formula; symmetry; case; functional; remark; mean electron mass [m_e]
rhombohedral LiH₃N₃C₃Se₃Cl; No. 160; -; r2SCAN meta-GGA; doubtful; 1.47
trigonal PbZn₅S₆; No. 156; -; r2SCAN+D3(BJ); -; 0.92
triclinic In₄Hf₂SiO₁₂; No. 1; -; GGA-PBEsol; -; 0.30
monoclinic CuBS₂; No. 4; under uniaxial strain of +1.5% in the [001] direction, other dimensions fixed; HSE06 hybrid DFT; doubtful; 1.02
triclinic C₂₀H₁₄N₂; No. 2; pressurized to 1 GPa; non-SCC DFTB+LJ (tight binding); doubtful; 9.12
Mg6Te5Se; C2/m; -3.6% uniaxial strain along [010], other dimensions held; WC; -; 0.22
trigonal MgZn₂SeTe₂; No. 156; -; r2SCAN meta-GGA; -; 0.14
orthorhombic C₄H₆N₂S₂Sn; No. 59; pressurized to 2 GPa; r2SCAN+rVV10+SOC; -; 0.91
tetragonal scheelite bismuth vanadate; No. 88; under uniaxial strain of -3% in the [001] direction, other dimensions fixed; HSE06 hybrid DFT; -; 1.06
Rb2CaMgSb2; P-4m2; +0.5% uniaxial strain along [001]; r2SCAN meta-GGA; -; 0.19
Tl2LiCrH6; P-3m1; -; MS2; -; 0.60
orthorhombic La₃TiO₄Cl₅; No. 62; -3% equibiaxial strain in (100); r2SCAN+D3(BJ); -; 2.23
triclinic HfTiMo₂O₁₀; No. 2; under uniaxial strain of +2.4% in the [001] direction, other dimensions fixed; r2SCAN+rVV10; -; 1.18
C4H12I4N2; P-1; at 3 GPa; r2SCAN+D3(BJ); doubtful; 1.15
rhombohedral potassium lanthanum sulfide; No. 166; -; DFT-LDA; -; 0.66
tetragonal ScB₄Sb₅; No. 82; -; r2SCAN meta-GGA; -; 0.82
tetragonal Al₂SSe₂; No. 109; uniaxially strained by -2.4% along [110]; r2SCAN meta-GGA; -; 0.42
orthorhombic Li₂Al₂SeS₃; No. 38; ordered P1 structure with 50% unlike-atom pairs; r2SCAN meta-GGA; -; 0.32
rhombohedral MgCdSn₂O₆; No. 146; -; vdW-DF-cx; -; 0.24
delafossite ScCuO₂; No. 166; +1.5% equibiaxial strain in (11-20); r2SCAN meta-GGA; -; 0.73
monoclinic gold(III) chloride; No. 14; (001) in-plane biaxial strain of +1%, no out-of-plane cell relaxation; r2SCAN+D3(BJ); -; 2.08
cubic xenon; No. 225; pressurized to 8 GPa; PBEsol+D3; -; 0.39
tetragonal OsIn₃; No. 136; -; GGA-PBEsol; -; 0.54
trigonal BaRhO₆I; No. 149; pressurized to 10 GPa; r2SCAN+rVV10; -; 1.20